Computed values

Compound, Space group, Case, Functional, Remark, net magnetic moment μ [μB per atom]
Na4V7NiO16, Pm, -, r²SCAN, -, 0.4
Mn3NiV8O16, Cm, -, r²SCAN, -, 0.1
RuBiFe2O6, "R3, #146", pressurized to 3 GPa, AM05, -, 0.1
FeBr2, -, "sheet, on the lattice of CuBr2", optB88-vdW, -, 1.3
MnCo3PbGa3, "R3, #146", -, PW91, -, 0.6
Co2Cu2InTl, "P-6m2, #187", -, GGA-PBE, -, 0.4
La2MnAlO6, "P4/mmm, #123", -, HSEsol, doubtful, 0.4
SrCrIn4, Cmcm, -, GGA-PBE, -, 0.6